DFT results

an orthorhombic VCa3As3(001) slab [Pnma, #62] was studied in r2SCAN (remark: on (001), N next to Ca, H to As), where its r2SCAN dissociative adsorption energy of NH3 (adjacent fragments) equals -0.73 eV. Within r2SCAN, tetragonal Al2Co4NaAs2 [P4/mmm, #123] is found to have a G-modulus of 71 GPa and a Young's modulus E of 164 GPa.